{"compound": "ZrSn2S6", "space_group": "C2/m", "method": "PBE+D3(BJ)", "reciprocal of the direction-averaged inverse hole effective mass [m₀]": 0.527}
{"compound": "ZnSiN2", "space_group": "R3m", "method": "GLLB-SC", "reciprocal of the direction-averaged inverse hole effective mass [m₀]": 0.574}
{"compound": "YLuNb2O8", "space_group": "P1", "method": "GGA-PBE", "remark": "doubtful", "reciprocal of the direction-averaged inverse hole effective mass [m₀]": 2.323}
{"compound": "NaLiAg2Cl4", "space_group": "Pmm2", "method": "r²SCAN", "reciprocal of the direction-averaged inverse hole effective mass [m₀]": 1.226}
{"compound": "CdPTe3", "space_group": "R-3", "method": "rev-vdW-DF2", "reciprocal of the direction-averaged inverse hole effective mass [m₀]": 0.358}
{"compound": "Hg3AsSe3SI", "space_group": "P63mc", "method": "PBE+D3(BJ)", "remark": "doubtful", "reciprocal of the direction-averaged inverse hole effective mass [m₀]": 1.262}
{"compound": "Cd8ZnHg3S2Se10", "space_group": "P1", "method": "r²SCAN", "reciprocal of the direction-averaged inverse hole effective mass [m₀]": 0.207, "mixing energy relative to Cd4Hg2SSe5 and Cd4Zn2SSe5 in the Cm structure [meV atom⁻¹]": -0.611}
{"compound": "LiZnPTeSe3", "space_group": "P1", "method": "rev-vdW-DF2", "reciprocal of the direction-averaged inverse hole effective mass [m₀]": 0.613, "mixing energy relative to LiZnPTe4 and LiZnPSe4 in the I-4 structure [meV atom⁻¹]": 5.607}
{"compound": "Al3P2As", "space_group": "Imm2", "method": "r²SCAN", "reciprocal of the direction-averaged inverse hole effective mass [m₀]": 0.329}
{"compound": "MoSTe", "space_group": "Cm", "system": "atomically thin sheet, 2-layer slab", "method": "LDA", "reciprocal of the direction-averaged inverse hole effective mass [m₀]": 2.099}
{"compound": "InGaAl2O6", "space_group": "Cm", "method": "rSCAN", "reciprocal of the direction-averaged inverse hole effective mass [m₀]": 3.464}
{"compound": "ordered Hf0.5Zr0.5Si0.5Ge0.5O4", "space_group": "I-4", "method": "r²SCAN", "reciprocal of the direction-averaged inverse hole effective mass [m₀]": 1.562}
{"compound": "ordered Mg0.5Cd0.5Sn0.5Ge0.5O3", "space_group": "R3", "method": "GGA-PBEsol", "reciprocal of the direction-averaged inverse hole effective mass [m₀]": 1.944, "VRH shear modulus G [GPa]": 87.08, "Young's modulus E in the Hill approximation [GPa]": 224.7, "elastic tensor component C11 [GPa]": 320.0, "elastic tensor component C12 [GPa]": 135.5, "elastic tensor component C13 [GPa]": 110.9}
{"compound": "GeBiSbTe4", "space_group": "R3m", "method": "vdW-DF-C09", "reciprocal of the direction-averaged inverse hole effective mass [m₀]": 0.134}
{"compound": "ordered W0.75Mo0.25S1.5Se0.5", "space_group": "Cm", "system": "atomically thin sheet, 1L nanosheet", "method": "optB88-vdW", "reciprocal of the direction-averaged inverse hole effective mass [m₀]": 0.509}
{"compound": "ordered GaTe0.25Se0.5S0.25", "space_group": "Cm", "method": "r2SCAN+D3(BJ)-ATM", "reciprocal of the direction-averaged inverse hole effective mass [m₀]": 0.368, "mixing energy relative to Ga4Se3S and Ga4Te3S in the Cm structure [meV atom⁻¹]": 14.36}
{"compound": "LaLuO3", "space_group": "P21/m", "method": "GGA-PBE", "remark": "doubtful", "reciprocal of the direction-averaged inverse hole effective mass [m₀]": 3.304}
{"compound": "CsLi3S2", "space_group": "P-3m1", "method": "LDA", "reciprocal of the direction-averaged inverse hole effective mass [m₀]": 2.610}
{"compound": "Mg2GeO4", "space_group": "I-42d", "method": "r²SCAN", "remark": "doubtful", "reciprocal of the direction-averaged inverse hole effective mass [m₀]": 3.322}
{"compound": "ordered K1.5Na0.5TeO4", "space_group": "P-3m1", "method": "r2SCAN+rVV10", "remark": "doubtful", "reciprocal of the direction-averaged inverse hole effective mass [m₀]": 2.780}
{"compound": "ordered Mg0.5Zn0.125Cd0.375Te", "space_group": "R3m", "method": "PBE+D4", "reciprocal of the direction-averaged inverse hole effective mass [m₀]": 0.224, "mixing energy relative to MgCdTe2 and MgZnTe2 in the R3m structure [meV atom⁻¹]": 1.246}
{"compound": "2H-SnS2", "space_group": "P-3m1", "method": "GLLB-SC", "reciprocal of the direction-averaged inverse hole effective mass [m₀]": 0.768}
{"compound": "SnGe2SeTe2", "space_group": "P3m1", "method": "GGA-PBEsol", "reciprocal of the direction-averaged inverse hole effective mass [m₀]": 0.234}
{"compound": "ordered Sn0.75Ge0.25O", "space_group": "I4mm", "method": "rev-vdW-DF2", "remark": "doubtful", "reciprocal of the direction-averaged inverse hole effective mass [m₀]": 1.618}